First-principles data

amorphous InGaZnO_x (In/Ga/Zn molar ratio 4/1/1), O atom (bonded to 3 In and 1 Ga; 2.73 Å from the defect) at an O vacancy holding two H (charge 0; as two H on metals; the missing O was bonded to 4 In; nearest metals In at 2.1 Å, In at 2.2 Å, In at 2.3 Å, In at 2.4 Å and Ga at 3.2 Å)
functional: DFT-r2SCAN
remark: not checked against measurements; a learned potential made the glass; with the core hole its sign may differ
initial-state O 1s core-level binding energy shift relative to the O average in the defect-free film: 0.36 eV
defect-induced initial-state shift in the O 1s binding energy of the same atom: -0.14 eV

non-crystalline Ga-Zn oxide of metal composition Ga:Zn = 1:1, O atom (of a hydroxyl; neighbours Zn at 1.95 Å (which has 4 O), Zn at 1.95 Å (4 O), Zn at 2.35 Å (4 O); H at 0.970 Å; 0.97 Å from the defect) at interstitial H (charge +1; as a hydroxyl; nearest metals Zn at 2.3 Å, Zn at 2.4 Å, Zn at 2.5 Å, Zn at 2.8 Å and Zn at 3.2 Å)
functional: LAK with a full core hole on r2SCAN geometries
remark: such values missed their lab check; a learned potential made the glass
defect-induced shift of the same atom's O K-edge onset: 1.92 eV
centre-of-gravity shift of the O K-edge absorption spectrum with respect to the same atom in the defect-free cell: 0.73 eV

Bi cluster with 6 atoms on Ir(111), lowest total energy among the structures sampled, no cluster-surface reaction
functional: r2SCAN+rVV10
remark: this method missed its lab check; a much lower form may have been missed; a larger cell may hold a lower, longer shape
binding energy per atom relative to isolated adatoms (positive = bound): -0.24 eV
energy cost of splitting off one atom as an isolated adatom: -0.57 eV
per-atom atomisation energy of the adsorbed cluster into gas-phase atoms, leaving the clean slab: 4.15 eV
fragmentation energy, N → 4 + 2 atoms, both fragments adsorbed: -0.76 eV
fragmentation energy, N → 3 + 3 atoms, both fragments adsorbed: -0.84 eV

formation of AlI2* and I* from AlI3* on the Al/Co-terminated CoAl(110) slab with Al preadsorbed at an areal density of 14.3 nm⁻², slab cell with a surface area of 0.91 nm²
functional: harmonic transition-state theory on rev-vdW-DF2
remark: this method missed its lab check on clean surfaces' barriers; may be too fast, as any rise to the separated fragments isn't counted
log10 kf(200 °C) in s⁻¹: 12.0
log10 kf(300 °C) in s⁻¹: 12.1
log10 kf(400 °C) in s⁻¹: 12.2
log10 of the fraction of gas-phase collisions with the surface that lead to reaction at 300 °C: 0.0